{"compound": "aqueous [Ba(OH)2(H2O)6]", "system": "square antiprismatic, singlet", "method": "ωB97M-V/SMD//B3LYP-D4 with 12 explicit outer waters", "mean total intrinsic atomic orbital charge on the outer waters [e]": -0.03}